Computed values

crystal, symmetry, method, energy above the lowest-energy combination of other phases [meV/atom], Fermi-level density of states [per eV per atom]
La₈NaH₈S₆, R3̄m, r2SCAN, 18, 0.10